DFT results

Q: What does rVV10 give for monoclinic MnGeS$_{4}$ in C2/m?
A: The net spin moment is 0.46 μB per atom.

Q: What does DFT (PBEsol) give for tetragonal LaScV$_{2}$O$_{8}$ in I$\bar{4}$m2?
A: The average electronic part of the relative permittivity is 4.726, the long-wavelength refractive index n$_{∞}$ averaged over polarisation directions is 2.174 and the optical anisotropy Δn (n$_{e}$ − n$_{o}$) is 0.236.

Task: estimate the DFT (PBEsol) result for a neutral Y vacancy (VY) in monoclinic Li$_{2}$YBiTe$_{4}$ in P2/m (32-atom supercell, referenced to the pure elements) (remark: doubtful).
Answer: ΔE$_{f}$ 6.12 eV

Q: What does mTASK give for the (100) surface of Al2PAs in Pca21 (6.8 Å film)?
A: The EA is 3.04 eV.

Task: estimate the HSE06 hybrid DFT result for monoclinic BaAg$_{2}$SiSe$_{2}$Te$_{2}$ in C2.
Answer: calculated largest gap near E$_{F}$ 1.054 eV and calculated HOMO-LUMO gap 1.054 eV

Task: estimate the r2SCAN meta-GGA result for tetragonal TiW$_{2}$ (1 0 0) in I4/mmm (thickness t = 11.0 Å).
Answer: electronic DOS in a window of about ±0.2 eV centered on the Fermi energy 0.917 states/eV per atom

Task: estimate the r2SCAN meta-GGA result for the (010) surface of In3Ga2As4Sb in Cm (4.2 Å film).
Answer: VBM depth below vacuum 5.30 eV

Q: What does DFT-LDA give for As replacing Sn (AsSn) in rhombohedral UAu$_{2}$Sn in R$\bar{3}$m (substitution level 1/8) (remark: doubtful: it includes the strain energy of another functional's geometry)?
A: The energy of substitution is 0.55 eV.

Task: estimate the DFT (PBEsol) result for monoclinic NbRh (0 1 0) in P2$_{1}$/m (thickness t = 9.1 Å).
Answer: surface energy σ 2.52 J m⁻²

Q: What does DFT (PBEsol) give for orthorhombic RhSn$_{4}$ (1 1 0) in Ccce (thickness t = 5.5 Å)?
A: The electronic DOS in a window of about ±0.2 eV centered on the Fermi energy is 0.485 states/eV per atom.

Task: estimate the BLYP result for a neutral Te vacancy (VTe) (site 1 of 2) in monoclinic Sc$_{6}$PTe$_{3}$Se$_{2}$ in C2/m (36 atoms per supercell).
Answer: electronic DOS in a window of about ±0.4 eV centered on the Fermi energy 0.567 states/eV per atom

Task: estimate the r2SCAN meta-GGA result for Zn replacing Cu (ZnCu) in orthorhombic AgCuIn$_{4}$ in Fmmm (substitution level 1/4).
Answer: unit-cell parameter a 9.555 Å, cell parameter along the b axis 9.594 Å, c-axis lattice parameter 11.22 Å, average nearest-neighbor distance at the 10-coordinate dopant site 2.882 Å and volume change per atom 1.217 %